DFT results

| Formula | Symmetry | Case | Method | Remark | Result |
|---|---|---|---|---|---|
| gas-phase reaction TeMe(hmds) → TeMe + hmds | - | hmds: bis(trimethylsilyl)amido | a collision-limit estimate on PBE0-D3(BJ) | not checked against measurements; spin-orbit coupling is treated only roughly | log₁₀ of the upper-bound high-pressure-limit rate coefficient in s⁻¹ at 200 °C -5.8; log₁₀ of the upper-bound high-pressure-limit rate coefficient in s⁻¹ at 300 °C -1.3; log₁₀ of the upper-bound high-pressure-limit rate coefficient in s⁻¹ at 400 °C 1.8 |
| gaseous Ga2(NEt2)2H4 | - | from the crystal with space group P21/c, 2 formula units per primitive cell, hypothetical packing copied from the Al analogue | rev-vdW-DF2 | - | dipole moment μ 0.00 D; mean r(Ga–N) 2.035 Å |
| amorphous 5:1:6 indium-gallium-zinc oxide | - | Zn atom (neighbours O at 1.94, 1.97 and 2.07 Å; H at 1.67 Å; nearest metal Zn at 2.65 Å; 1.67 Å from the defect) at interstitial H (charge 0; as H on metal; nearest metals Zn at 1.7 Å, Zn at 1.7 Å, In at 3.0 Å, Ga at 3.3 Å and Zn at 3.7 Å) | r²SCAN | a learned potential made the glass; the structure isn't a minimum in HSE06; this form is never the stable one in HSE06 | s contribution to the local spin moment in the PAW sphere 0.002 electrons; α minus β p-electron population in the atom's PAW sphere 0.020 electrons; d-orbital spin population in the atom's PAW sphere 0.054 electrons |
| (2×1)-reconstructed Si₀.₅Ge₀.₅(100) surface with each dimer atom terminated by one chlorine atom | - | etch step (*Ge)2(*SiCl)GeCl + H(g) → (*Ge)(*SiCl)GeHCl + *Ge• (H• breaking the Ge-Ge back bond), at a site with one Ge that starts bonded to Cl at 2.16, Ge at 2.44, Ge at 2.45 and Si at 2.47 Å, whose 2.45 Å bond breaks, 1.22 nm² cell | HSE06-D3(BJ)//r2SCAN+rVV10 with a ωB97M-V cluster correction | not checked against measurements; one random arrangement of the alloy | product energy relative to the separated reactants -0.99 eV |
| initially bare MgO(100), after replacing 2.8 O per nm² by 2 Cl each | - | reaction O(surface) + Cl2(g) → 2 Cl(surface) + 1/2 O2(g), 1.41 nm² cell | rev-vdW-DF2//r2SCAN+rVV10 | not checked against measurements; a rebuilt layer, which a real surface needn't reach | coverage-averaged reaction energy, 0 → this coverage -0.29 eV |
| Cr–Fe pair (neutral atoms, isolated) | - | lowest electronic state found, relative to the separated-atom limit | scalar-relativistic LDA | not checked against measurements | pair potential V(r) at r = 1.8 Å -2.390 eV; pair potential V(r) at r = 2 Å -2.263 eV |
| TiAl3 | I4/mmm | Hf on Ti's site, rich limits set by the pure elements or spontaneous vacancies, ignoring other compounds | PBEsol on r2SCAN geometries | not checked against measurements | heat of solution of bulk hafnium at the Ti-rich limit 0.12 eV; heat of solution of bulk hafnium at the Al-rich limit -1.50 eV |
| amorphous In-Ga-Zn oxide (In:Ga:Zn = 3:2:1) | - | Zn atom (bonded to 4 O; 3.34 Å from the defect) at an O vacancy (charge 0; the missing O was bonded to 3 In and 1 Ga; nearest metals In at 1.4 Å, Ga at 2.1 Å, In at 2.3 Å, In at 2.6 Å and Zn at 3.3 Å) | r²SCAN | not checked against measurements; a learned potential made the glass; it may ionize in a larger cell; with the core hole its sign may differ | initial-state Zn 1s core-level binding energy shift relative to the Zn average in the defect-free film 0.62 eV; Zn 1s BE shift (initial state only, same atom, defective minus pristine) 0.11 eV |
| single Cu adatom on Ga-substituted Co(0001) (Ga in 1/4 of the top layer) | - | - | r2SCAN+rVV10 | this method missed its lab check on metal adatoms; the added element's arrangement is assumed | adsorption energy relative to the free atom (negative = bound) -3.114 eV |
| Mg substituting for In, with extra H, close to the interface of amorphous Al₂O₃ with bixbyite-type In₂O₃(001) | - | in the bixbyite In₂O₃ region, d = 3.8 Å from interface 1 | r²SCAN | one site in one model; not checked against measurements | passivation energy E_pass relative to H₂ molecules at EF = E_VBM + Eg/2 of bixbyite In₂O₃ (< 0 if exothermic) -1.76 eV |
| dissociative electron ionisation of an isolated SnFBr₂ molecule giving neutral SnBr₂, F⁺ and 2 outgoing electrons | - | - | B2GP-PLYP-D3(BJ)//ωB97X-D3(BJ) | not checked against measurements | thermochemical onset at 0 K 20.25 eV |
| amorphous SiO2 with 4.1 OH per nm² | - | reaction O-H* + (O)2BCl* → (O)3B* + HCl (later ligand exchange; following O-H* + BCl3 → O-BCl2* + HCl and then O-H* + O-BCl2* → (O)2BCl* + HCl; the grafted B is bonded to two O of the surface), 1.45 nm² cell | ωB97M-V//r2SCAN+rVV10 | not checked against measurements; may be largely strain; one patch of a glass that a learned potential made | reaction energy ΔEr to the isolated products 1.47 eV; pre-desorption reaction energy (to adsorbed products) 1.23 eV; desorption energy of the gas-phase product 0.24 eV |
| zinc-blende InP | F-43m | vacancy of P, in its lowest form at each charge | DD-r2SCAN | - | (-/+) transition level above the valence band 1.03 eV; ∂(ε(+1/-1) − E_VBM)/∂P -52 meV/GPa; pressure coefficient of the (+1/-1) transition level relative to the conduction band, as depth below the CBM 139 meV/GPa |
| the gas-phase protolysis Rh(CH2CHCH2)3 + HCOOH → Rh(CH2CHCH2)2(HCOO) + CH3CHCH2 | - | - | ωB97M-V//ωB97X-D3(BJ) | - | Eckart tunnelling correction κ for the highest-energy TS at 100 °C 3.4; Eckart tunnelling correction κ for the highest-energy TS at 200 °C 2; Eckart tunnelling correction κ for the highest-energy TS at 300 °C 1.6; Eckart tunnelling correction κ for the highest-energy TS at 400 °C 1.4 |
| Cs | Fm-3m | r2SCAN structure | HSE06 | - | mean Fermi velocity vF 6.80 ×10⁵ m/s |
| AlN(0001) slab in which three of every four top aluminum atoms carry NH₂ and the fourth carries NH₃ | - | reaction NH2* + EtOH → OEt* + NH3 (EtOH = ethanol), supercell area of 1.00 nm² | rev-vdW-DF2//r2SCAN+rVV10 | not checked against measurements; the polar slab has an unscreened field | reaction energy from the separated reactants to the separated products -0.56 eV |